First-principles data

optB88-vdW//rev-vdW-DF2 run on the reaction SiH2Cl2* → SiH2Cl* + Cl* on Si-terminated TaSi2(10-12) precovered with 9.2 Cl per nm², 1.53 nm² cell (remark: the same calculation in rev-vdW-DF2 missed its lab check on clean surfaces' barriers; the surface itself rearranges; the layer rearranges into a lower form than its reference; it may split as it lands; the layer has a lower arrangement that the search missed; counts from the reactant's rearranged layer; the top may be too high, as its layer is in a higher form than the reactant's; may include a further rebuilding of the surface; the layer is metastable; only an estimate, as no saddle converged) finished: activation barrier relative to the adsorbed reactant = 3.06 eV
optB86b-vdW on r2SCAN geometries run on Pd2Si (P-62m), Ru on Si's site, the lowest of the inequivalent sites finished: Ru magnetic moment = 0 μ_B
r2SCAN on r2SCAN+rVV10 geometries run on silicon (100) surface (2×1) whose dimers each carry one hydrogen atom and one OH group, with all the groups on the same side of the row, Ti atom (bonded to 4 Br, and to O of the surface) of intact adsorbed TiBr4, coverage 0.85 per nm² (remark: the surface is metastable, as it has a lower form; less sure, as electrons probably drifted into a level that the hole pulls down) finished: net Bader charge of the core-ionized titanium atom, core-hole charge included = 1.57 e, change in adsorbate Bader electron population from the ground state to the core-hole state (overestimates electron transfer) = 0.62
binary-encounter-Bethe (BEB) theory on G0W0 levels//ωB97X-D3(BJ) run on gaseous Si(NEt2)(OMe)3, name: (diethylamino)trimethoxysilane (remark: not checked against measurements) finished: k_iz (Maxwellian, T_e = 2 eV) = 6.1e-16 m³/s, k_iz (Maxwellian, T_e = 3 eV) = 5.2e-15 m³/s, k_iz (Maxwellian, T_e = 5 eV) = 3.6e-14 m³/s, k_iz (Maxwellian, T_e = 10 eV) = 2e-13 m³/s
r2SCAN meta-GGA run on amorphous In-Ga-Zn-O (In:Ga:Zn = 3:2:1), In atom (bonded to 6 O; 2.50 Å from the defect) at interstitial H (charge +1; as a hydroxyl; nearest metals Zn at 2.4 Å, In at 2.5 Å, Zn at 2.5 Å, Ga at 2.6 Å and Zn at 2.7 Å) (remark: not checked against measurements; a learned potential made the glass; without the cell's charged background, about 0.2 eV higher per unit of positive charge; with the core hole its sign may differ) finished: initial-state ΔBE(In 1s) vs. the In mean in the defect-free film = -0.18 eV, initial-state chemical shift of the In 1s XPS binding energy from the same atom's defect-free value = 0.27 eV
HSE06 on r2SCAN geometries run on amorphous In-Ga-Zn-O (In:Ga:Zn = 1:3:2), O atom (bonded to 1 In, 1 Ga and 1 Zn; 3.98 Å from the defect) at interstitial H (charge -1; as H on metal; nearest metals Zn at 1.6 Å, Ga at 1.9 Å, Ga at 2.7 Å, Zn at 2.7 Å and Zn at 3.6 Å) (remark: such values missed their lab check; a learned potential made the glass; usually not the lowest form at this charge) finished: oxygen-17 quadrupolar coupling C_Q = 5.20 MHz
HSE06 hybrid DFT run on rhombohedral LaAlO3 (R-3c), vacancy of Al, net spin 1 μB at charge -2 and 0 μB at charge -3 (remark: one charge is never the lowest (negative U)) finished: (2-/3-) triple acceptor level above the valence band = 0.86 eV, (2-/3-) triple acceptor level below the conduction band = 4.60 eV
HSE06 hybrid DFT run on θ-Al2O3 (C2/m), Mg on Al's site next to N on O's site, charge +1, spin 1/2, on the O site with 3 Al at a mean 1.83 Å and the Al site with 6 O at a mean 1.93 Å, about C1 symmetry, nucleus: Al with 3 O at 1.72 to 1.76 Å and 1 N at 1.91 Å, 1.91 Å from the atom with the most spin (remark: the isotropic part lacks core polarization) finished: smallest-magnitude principal component of A(²⁷Al) = -21.9 MHz, aluminum-27 A-tensor principal value ranked second by magnitude = -25.8 MHz, largest-magnitude principal value of the ²⁷Al hyperfine tensor = -26.3 MHz
r2SCAN ΔSCF on r2SCAN+rVV10 geometries run on bare Co(0001), C atom (bonded to H and 2 C, and to 2 Co of the surface; one of 2 alike) of intact adsorbed RuCp2, coverage 1.19 per nm² (remark: not checked against measurements; partly dissociated, with a bond stretched by over 18%; at best metastable, as a reacted form is lower) finished: E_B(C 1s) + Φ(adsorbate-free surface) − E_B(C 1s, C bonded to H, 2 C and Ru in RuCp2 gas) = -0.81 eV, initial-state part of the C 1s shift (relative to C bonded to H, 2 C and Ru in gaseous RuCp2, after adding the adsorbate-free surface's work function) = 1.90 eV, final-state (screening) part of the C 1s shift (relative to C bonded to H, 2 C and Ru in gaseous RuCp2, after adding the adsorbate-free surface's work function) = -2.71 eV
RPBE on r2SCAN+rVV10 geometries run on zero-bias junction of FE HfO2(001) (Pca2_1) with Ti-terminated TiN(111) on both sides, 8 cation planes thick, rock-salt TiN strained to fit the film, abrupt single-domain model, polarization counted from cubic fluorite, with 1/2 O removed and 1/2 F added for each outermost cation at its top interface, at the bottom electrode (remark: the same calculation in r2SCAN+rVV10 missed its lab check; includes any change in the interface's bonding) finished: electron barrier with polarization pointing away from the electrode minus that with it pointing toward the electrode = -0.20 eV
HSE06 hybrid DFT run on an O vacancy with added 2 H near the interface of SiO2 on the polar faces of 4H-SiC, 0.7 Å into the amorphous SiO2 from interface 2, the C face, (000-1), of 4H-SiC against SiO2 (remark: one site in one model; a metastable level; the passivant doesn't stay bonded at the defect; its depth differs with its charge; this method missed its lab check) finished: +2/+1 trap level above the valence band edge of 4H-SiC = 1.67 eV
B3LYP-D4/C-PCM with no outer waters run on aqueous [Co(NO3)3(H2O)3]⁻, octahedral, quartet, ligand bound by 3 O; ligand, in any protonation state: nitrate finished: O–H bond length for the most positively charged H = 0.971 Å, zero-point vibrational energy (ZPVE) = 321.6 kJ mol⁻¹, co-ordination number of the cobalt centre = 6
ωB97M-V/C-PCM//B3LYP-D4 run on SiF3-H + ClO⁻ reaction (Si–H oxidation in water), 3 further explicit waters, etchant at 1 mol/L, multistep oxidation (remark: this method missed its lab check; only the oxidant's O transfer was searched, and its Cl transfer may be much faster) finished: Gibbs free energy barrier at 25 °C (largest rise from the reactants or any preceding minimum, including off-path minima) = 67.4 kJ mol⁻¹, base-10 logarithm of the per-bond Eyring rate in s⁻¹ at 25 °C and an etchant concentration of 1 mol L⁻¹ = 1.0
HSE06 ΔSCF on r2SCAN+rVV10 geometries run on surface-hydroxylated m-ZrO2(-111) (4.5 OH_br/nm²), N atom (bonded to 2 C and Zr; one of 2 alike) of intact adsorbed Zr(NEtMe)4, coverage 0.75 per nm² (remark: not checked against measurements; a bond of the surface opens) finished: N 1s core-electron binding energy shift ΔCEBE relative to N with 2 C and Zr as bonded neighbours in Zr(NEtMe)4 vapour = -0.53 eV
HSE06 on r2SCAN geometries run on amorphous In-Ga-O with In:Ga = 1:5, O atom (bonded to 3 Ga; 3.62 Å from the defect) at interstitial H (charge -1; as a hydroxyl; nearest metals Ga at 2.4 Å, Ga at 2.7 Å, In at 2.7 Å, Ga at 2.8 Å and In at 3.2 Å) (remark: such values missed their lab check; a learned potential made the glass; it may ionize in a larger cell; metals trap two of the electrons, and in HSE06 such forms are almost never as stable as charge +1) finished: oxygen-17 quadrupolar coupling C_Q = 5.48 MHz
r2SCAN + transition-state theory run on interstitial H in non-crystalline In-Mg oxide of metal ratio In:Mg = 5:1, mean over samples (remark: a learned potential made the glass; the activation energy is too high, to judge by measurements on In-Ga-Zn oxides) finished: common logarithm of the defect's effective diffusion coefficient in cm² s⁻¹, 100 °C, E_F = E_C, trapping at charge -1 included = -18.1, common logarithm of the defect's effective diffusion coefficient in cm² s⁻¹, 200 °C, E_F = E_C, trapping at charge -1 included = -14.6, common logarithm of the defect's effective diffusion coefficient in cm² s⁻¹, 300 °C, E_F = E_C, trapping at charge -1 included = -12.3, common logarithm of the defect's effective diffusion coefficient in cm² s⁻¹, 400 °C, E_F = E_C, trapping at charge -1 included = -10.8
HSE06 hybrid DFT run on Si dangling bond (backed by two Si and one O) with As in place of the Si near the interface of SiO2 on Si0.75Ge0.25(001) strained to Si, 0.8 Å into the Si0.75Ge0.25 from interface 2 (remark: one site in one model) finished: total spin moment in charge state -2 = 0.00 μ_B, shortest bond length of the As atom, to Si, charge state -2 = 2.302 Å, IAO partial charge on As (charge state -2) = -0.37 e
HSE06-D3(BJ)//r2SCAN+rVV10 run on β-Si3N4(0001) at surface densities of 6.0 F nm⁻² and 6.0 NH nm⁻², etch step (*N)SiF3 + HF(g) + H2O(g) → *NH + H2O(g) + SiF4(g) (HF breaking the last Si-N back bond, with H2O as the proton's relay; once the site has reacted with 2 HF), 1.50 nm² cell (remark: r2SCAN+rVV10 missed its lab check on barriers) finished: E(TS) − E(adsorbed reactants) = 1.34 eV, energy of the transition state with respect to the infinitely separated reactants = 0.38 eV, activation energy of the reverse reaction starting from the adsorbed products = 1.83 eV
r2SCAN meta-GGA run on InGaZnO4 (R3m) with Ge on 4% of the Ga sites (4.9×10²⁰ cm⁻³), crystal with Ga and Zn in separate layers, periodic array of neutral dopants, at the undoped r2SCAN lattice, no spin-orbit coupling (remark: the same calculation in HSE06 missed its lab check) finished: optical bandgap increase with E_F raised rigidly in the undoped host bands to give the same electron count = 0.794 eV, m*_opt (undoped host, rigid bands, same electron concentration) = 0.354 m₀, unscreened intraband plasma energy ħω_p of the dopant-free host with the Fermi level rigidly shifted to the same electron density = 1.38 eV
binary-encounter-Bethe (BEB) theory on Hartree-Fock orbitals with an ωB97M-V threshold run on gaseous MgMe2, name: dimethylmagnesium (remark: this method missed its lab check) finished: total electron ionization (EI) cross-section maximum = 9.54 Å²
DFT (PBEsol) run on Sb_4 cluster on the clean TiC(100) surface, lowest form found, unreacted with the surface (remark: the same calculation in r2SCAN+rVV10 missed its lab check) finished: binding energy per atom relative to isolated adatoms (positive = bound) = 0.57 eV, energy to remove one atom from the cluster as an isolated adatom = 0.77 eV, E_b/n relative to isolated gas-phase atoms (positive = bound) = 3.60 eV, reaction energy for dissociation into adsorbed fragments of 2 and 2 atoms = 0.22 eV
DFT (PBEsol) run on interstitial F at the coincidence interface of Si-terminated NiSi2(111) with N-terminated TiN(111), one solute atom per 0.88 nm², matched at 7:12 surface cells, rotated by 10.9°, TiN strained by -2.8% and -2.8% (remark: the same calculation in r2SCAN missed its lab check; an idealized interface, with no sites tried inside the TiN; the fracture surfaces are metastable; the conductor would break within itself first) finished: Δ(2γ_int) per solute atom in the Rice-Wang model, solute on the NiSi2 fracture surface (negative = embrittling) = -2.02 eV
r2SCAN meta-GGA run on W-for-Cu substitution at the (112)[1-10] symmetric tilt grain boundary in the θ phase CuAl2, one solute atom per 0.83 nm² (remark: not checked against measurements) finished: lowest segregation energy, referenced to a substitutional site in bulk CuAl2 (negative values favour segregation) = -1.02 eV
DFT (PBEsol) run on bare Ir(111), band of the antisymmetric Ir-O stretch of O bonded to three Ir (2 modes per cell) at the reacting site after the step MoO2Cl2 → MoOCl2* + O*, 1.0 nm² cell (remark: such values missed their lab check in r2SCAN+rVV10; the product may have lower forms) finished: harmonic freq. (intensity-weighted avg.) = 365 cm^-1
DD-r2SCAN run on HfZrO4 (Pc), N on O's site next to Ta on Hf's site, an ordered alloy, in its lowest form at each charge (remark: not checked against measurements) finished: relaxation volume ΔV_rel of the 0 charge state = -1.6 Å^3, dE_f/dε for biaxial strain in the (001) plane, tension positive, q = 0 = 39 meV/%, formation energy change per unit tensile strain under [100] uniaxial stress, defect charge 0 = 10 meV/%
PBEsol (partly with r2SCAN force constants) + T-matrix run on carbon (C) (Fd-3m, No. 227), F at an interstitial site (F_i), charge -1 (remark: not checked against measurements; from a small supercell, whose images affect the defect strongly; rough, as an atom is too loosely held to be harmonic) finished: first (lowest) phonon-scattering resonance frequency, from phase shifts, whether sharp or broad = 3.3 THz
r2SCAN-D4//ωB97X-D3(BJ) run on oxidative addition reaction Mo(CO)5 + GeH4 → MoH(GeH3)(CO)5 in the gas phase (remark: the same calculation in ωB97M-V missed its lab check on transition metals' reaction enthalpies; a species has a lower, rearranged form) finished: enthalpy change of the reaction at 298 K = -30.2 kJ mol⁻¹
ωB97X-D3(BJ) run on the transition state of the gas-phase ligand exchange ZrH2F2 + SiH4 → ZrH3F + SiH3F, singlet path finished: incipient Si–F bond distance = 1.80 Å, MBO of the forming Si–F bond = 0.65
G0W0@ωB97X-D3(BJ)//ωB97X-D3(BJ) run on gaseous Sb(SiH3)2, name: bis(silyl)antimony (remark: not checked against measurements) finished: vertical ionization energy from occupied level 1 (counted from the HOMO, degenerate levels as one) = 8.4 eV, vertical ionization energy from occupied level 2 (counted from the HOMO, degenerate levels as one) = 9.2 eV, vertical ionization energy from occupied level 3 (counted from the HOMO, degenerate levels as one) = 9.5 eV, vertical ionization energy from occupied level 4 (counted from the HOMO, degenerate levels as one) = 9.9 eV, vertical ionization energy from occupied level 5 (counted from the HOMO, degenerate levels as one) = 10.1 eV, vertical ionization energy from occupied level 6 (counted from the HOMO, degenerate levels as one) = 12.5 eV
HSE06 ΔSCF on r2SCAN+rVV10 geometries run on hydroxylated hexagonal La2O3(0001) surface at a coverage of 10.0 OH nm⁻², O atom (in C6H17N2OZr; bonded to H and Zr, and to La of the surface; accepting an H bond from O) of the adsorbed product of the step O-Zr(NEtMe)3* + H2O → O-Zr(NEtMe)2(OH)* + HNEtMe (earlier: Zr(NEtMe)4 binds at O-H and loses NEtMe as HNEtMe), coverage 0.83 per nm² (remark: its lab check passed, but had no case like this; one of several forms of this termination; the surface is metastable, as it has a lower form; the substrate's O line converged slowly; the product may have lower forms; a little less sure, as it converged slowly) finished: binding energy offset of the oxygen 1s photoemission peak from the substrate's own peak = 3.03 eV
ωB97X-D3(BJ) run on reactant-side complex (gas-phase protolysis, MoF5 + H2O2 → Mo(OOH)F4 + HF), doublet finished: entropy change from the isolated reactants at 298 K and 1 bar = -164.8 J/(mol K), q_Hirshfeld (first reactant fragment) = -0.17 e, summed atomic spin populations Σρ_spin of the reactant 1 fragment = 0.98
HSE06 ΔSCF run on GaN with Si3N4 films on its polar faces, N atom (bonded to 2 Si at 1.73 Å and 1 Ga at 1.94 Å; 2.6 Å from the defect's centre; 1.2 Å into the amorphous Si3N4 from the interface at the Ga face (0001) of GaN) at an N vacancy (charge 0; spin moment 1 μB; 3.4 Å into the amorphous Si3N4 from the interface at the Ga face (0001) of GaN) in a stack (remark: atoms' shifts narrowly missed their lab check; one small model of the interface; the mean of any spin-split line) finished: N 1s core-level shift relative to the same atom in the defect-free structure = 0.17 eV